Simulation summary

Task: estimate the r2SCAN+rVV10 with HSE06 band edges result for rhombohedral MoS$_2$(0001) covered by rhombohedral Bi$_4$Se$_3$(0001) (remark: this method failed a lab check: a barrier's change between two metals on one substrate).
Answer: φ$_{Bn}$ 0.311 eV and φ$_{Bp}$ 1.10 eV

Q: What does derived from HSE06 and from an estimate of the branch point (r2SCAN) give for calcium-ferrite-type CaGa$_2$O$_4$?
A: The shifted charge neutrality level (CNL) relative to the CBM is -1.469 eV.

Task: estimate the r²SCAN result for trigonal NiAgBi$_2$ in P-3m1, trigonal.
Answer: total magnetic moment per atom 0.00 Bohr magnetons per atom

Q: What does r2SCAN+rVV10 give for tetragonal AlGaAs$_2$(100) [zincblende (110)] on an orthorhombic ZrGeTe$_4$(010) substrate?
A: The work of interfacial separation is 0.371 J/m2, the closest atomic contact across the interface is 2.66 angstrom and the interfacial dipole is 0.324 eV.

Task: estimate the r2SCAN+rVV10 result for cubic Ag(110) on a monoclinic Ga$_2$O$_3$(100) substrate (remark: this method failed a lab check: work of separation).
Answer: work of interfacial separation 0.799 J/m2

Task: estimate the r2SCAN+rVV10 result for cubic ScAs(100) on a hexagonal Ru(10-10) substrate.
Answer: work of interfacial separation 3.27 J/m2, closest atomic contact across the interface 2.50 angstrom and work function of ScAs minus that of Ru -0.550 eV

Task: estimate the r2SCAN+rVV10 result for PdSe$_2$ monolayer contacted by Bi(01-12).
Answer: unrelaxed work of adhesion 0.388 J/m2, height of the monolayer above the substrate surface 3.30 angstrom, work function Φ of the contact 4.07 eV and vacuum level with the sheet relative to that without it 0.374 eV

Q: What does r2SCAN with HSE06 band edges give for a-Al$_2$O$_3$ covered by Mo$_3$Ru (remark: a learned potential made the glass; doubtful)?
A: The φ$_{Bp}$ is 4.27 eV.

Q: What does r2SCAN+rVV10 give for orthorhombic K$_2$Se$_3$(110) on a trigonal AgScSe$_2$(0001) substrate, coincidence cell 2?
A: The work of interfacial separation is 0.766 J/m2, the closest atomic contact across the interface is 2.53 angstrom and the interfacial dipole is -0.753 eV.

Q: What does r²SCAN give for HfSi on InGaP$_2$(001)?
A: The specific interface energy γ$_i$ is 0.631 J/m2.

Q: What does r²SCAN give for B1 hafnium mononitride (partner: GaN(10-10), face: (1 1 1))?
A: The W$_{ad}$ on GaN(10−10) (r2SCAN) is 3.41 J/m2.

Task: estimate the HSE06+SOC result for Ge/Si0.1875Ge0.8125 on Ge(110).
Answer: electron barrier from Ge into Si$_{0.1875}$Ge$_{0.8125}$ -0.0407 eV, hole barrier from Ge into Si$_{0.1875}$Ge$_{0.8125}$ 0.129 eV, theoretical bandgap of Ge 0.716 eV and theoretical bandgap of Si$_{0.1875}$Ge$_{0.8125}$ 0.804 eV

Task: estimate the r2SCAN+rVV10 result for cubic CaTe(100) on a trigonal CaMg$_2$Bi$_2$(01-11) substrate, coincidence cell 3.
Answer: work of interfacial separation 0.334 J/m2, closest atomic contact across the interface 2.87 angstrom and interfacial dipole -1.08 eV

Task: estimate the HSE06+SOC result for the GeSn (Sn content 12.5%)/SiGe (Ge content 37.5%) heterojunction, pseudomorphic on Ge(001).
Answer: electron barrier from Ge$_{0.875}$Sn$_{0.125}$ into Si$_{0.625}$Ge$_{0.375}$ -0.379 eV, hole barrier from Ge$_{0.875}$Sn$_{0.125}$ into Si$_{0.625}$Ge$_{0.375}$ 0.598 eV and theoretical bandgap of Si$_{0.625}$Ge$_{0.375}$ 0.602 eV

Q: What does r2SCAN+rVV10 give for cubic ZnTe(110) on a rhombohedral KTbS$_2$(10-14) substrate?
A: The work of interfacial separation is 0.398 J/m2, the closest atomic contact across the interface is 2.38 angstrom and the interfacial dipole is 1.19 eV.

Task: estimate the r2SCAN+rVV10 result for monoclinic Cu$_2$GeS$_3$(010) on a cubic AlP(110) substrate.
Answer: work of interfacial separation 1.89 J/m2, closest atomic contact across the interface 2.25 angstrom and interfacial dipole 0.395 eV